We ran DFT (PBEsol) on In4Al2B2Sb5As3 [No. 44] and found that its energy of formation is 0.2 eV/atom.

We ran r2SCAN+rVV10 on La2AuCu [No. 31] and found that its energy of formation is -0.5 eV/atom.

When HfTi2CrC4 [No. 12] is calculated with hybrid DFT (HSE06) (remark: doubtful: it includes the strain energy of another functional's geometry), the energy of formation is -0.6 eV/atom.

When FeCu2Pt2Pd4 [Imm2] is calculated with SevenNet-0 (machine-learned potential), the energy of formation is -0.1 eV/atom.

We ran DFT (PBEsol) on Sr2LiAg3Al2Se8 [P2] and found that its energy of formation is -0.9 eV/atom.

We ran SOGGA on CaScSe2 [No. 166] (remark: doubtful: it includes the strain energy of another functional's geometry) and found that its energy of formation is -1.8 eV/atom.

We ran DFT (PBEsol) on Ba2Au6SiGe [P4mm] and found that its energy of formation is -0.5 eV/atom.

We ran r2SCAN+rVV10 on FeCoNi3 [No. 8] and found that its energy of formation is -0.1 eV/atom.

In the lab, ZrO2 (phase not stated) shows a formation enthalpy of -1090 kJ/mol (298 K). When orthorhombic-I ZrO2 [Pbca] is calculated with hybrid DFT (HSE06), the energy of formation is -3.6 eV/atom.

We ran DFT (r2SCAN) on Y2ScC [No. 15] and found that its energy of formation is -0.3 eV/atom.

We ran DFT (PBEsol) on Cr4Ru [No. 87] and found that its energy of formation is 0.1 eV/atom.

When Sr3CaHf4Sb8 [No. 166] is calculated with SCAN+rVV10 (remark: doubtful: it includes the strain energy of another functional's geometry), the energy of formation is -0.8 eV/atom.

We ran DFT (PBEsol) on V3WCo4Ge4 [No. 6] and found that its energy of formation is -0.3 eV/atom.

When YScPd4Sn2 [R-3m] is calculated with DFT (PBEsol), the energy of formation is -0.9 eV/atom.

We ran SG4 on Ag3InGa3 [No. 194] (remark: doubtful: it includes the strain energy of another functional's geometry) and found that its energy of formation is 0.0 eV/atom.

When RuFeP2 [No. 26] is calculated with r2SCAN+rVV10 (remark: doubtful: it includes the strain energy of another functional's geometry), the energy of formation is -0.5 eV/atom.